crystal & symmetry & method & remark & result \\
\hline
CmBr$_{2}$Cl & Pm & r2SCAN+rVV10 & - & Cm 6d electron count per atom (filled states) 1.7; Cm 5f electron count per atom (filled states) 7.1; occupied Cm 5f band center relative to the VBM -2.06 eV; Br 4p electron count per atom (filled states) 5.3; occupied Br 4p band centre relative to the VBM -1.58 eV; Cl 3p electron count per atom (filled states) 5.4 \\
MnAs4 & C2/m & r²SCAN & - & logarithmic volume derivative of the magnetic moment 1.02; bulk modulus under hydrostatic loading 34.9 GPa \\
BaGa$_{3}$Mg$_{9}$ & C2/m & r²SCAN & - & unscreened intraband plasma energy 4.78 eV; lowest principal unscreened plasma frequency 3.79 eV; energy of the lowest-lying plasmon 11.23 eV; plasmonic quality factor −ε$_{1}$/ε$_{2}$ at 633 nm 0.96; absorptance averaged over the solar spectrum in the opaque limit 23 %; T$_{vis}$ of a 10 nm film 19 % \\
sodium plutonium chloride (NaPu₅Cl₁₂) & C2/m, No. 12 & r2SCAN+rVV10 & - & ΔE$_{f}$ -2.32 eV atom⁻¹ \\
Cl$_{4}$CuPd & P$\bar{1}$ & r2SCAN+rVV10 & - & ∂E$_{g}$/∂p -58.2 meV/GPa; computed dE_g/d ln V 0.95 eV; computed slope of the minimum direct gap vs. ln(V/V$_{0}$) 0.88 eV; logarithmic volume derivative of the magnetic moment 0.09; bulk modulus under hydrostatic loading 16.4 GPa \\
Y3Cu2In & P4/mmm & r²SCAN & - & unscreened intraband plasma energy 4.01 eV; lowest principal unscreened plasma frequency 3.74 eV; energy of the lowest-lying plasmon 12.20 eV; absorptance averaged over the solar spectrum in the opaque limit 46 %; T$_{vis}$ of a 10 nm film 32 %; width of the energy range where the principal components of Re ε differ in sign 0.00 eV \\
K$_{3}$Pm$_{2}$S$_{6}$Tb & C2/m & HSE & 4f levels left out & computed E$_{gap}$ 3.15 eV \\
C$_{26}$H$_{38}$N$_{4}$NiO$_{4}$ & P$\bar{1}$ & HSE & - & computed E$_{gap}$ 3.07 eV \\
Be$_{2}$CdSe$_{3}$ & Fdd2 & r²SCAN & - & average partial charge on cadmium by Bader partitioning 0.79 e; average partial charge on beryllium by Bader partitioning 1.64 e; average partial charge on selenium by Bader partitioning -1.36 e \\
Ag$_{2}$La$_{8}$Rh & C2/m & r²SCAN & - & elastic stiffness constant C$_{46}$ 1.5 GPa \\
AgBr$_{8}$Cu$_{2}$Rb$_{3}$ & P$\bar{3}$m1 & r2SCAN+rVV10 & - & minimum copper–bromine bond distance d$_{min}$ 2.29 angstrom; minimum silver–bromine bond distance d$_{min}$ 2.73 angstrom; minimum rubidium–bromine bond distance d$_{min}$ 3.27 angstrom \\
CuHfNi$_{2}$ & Pmmn & r²SCAN & - & interband contribution to ε$_{2}$ at 3 eV 16; interband contribution to ε$_{2}$ at 5 eV 12 \\
CaMg$_{2}$O$_{6}$Te & R3 & r²SCAN & - & m$_{e}$* 0.53 m0 \\
LaNOV & P4/nmm & r²SCAN & - & reflectance at a wavelength of 450 nm 30 %; reflectance at a wavelength of 550 nm 37 %; reflectance at a wavelength of 633 nm 48 %; reflectance at a wavelength of 650 nm 49 % \\
Al$_{4}$LaPd & Cmcm & r²SCAN & - & shear modulus of elasticity 55.6 GPa; elastic modulus 137 GPa; transverse contraction ratio 0.24; ρ 5.01 g/cm3; bulk modulus under hydrostatic loading 86.2 GPa; A$_{U}$ 0.17 \\
Be$_{8}$Re$_{3}$W & P3m1 & r²SCAN & - & resistivity × MFP, worst axis 14.8 ×10⁻¹⁶ Ω m² \\